Calculated properties

We ran transition-state theory on PBE0-D3(BJ) on the gas-phase reaction Se(NEt2)2 → SeH(NEt2) + EtN=CHMe (remark: not checked against measurements) and found that its log10 k∞ (s⁻¹) at 200 °C is -7.3, its log10 k∞ (s⁻¹) at 300 °C is -3.7 and its log10 k∞ (s⁻¹) at 400 °C is -1.1.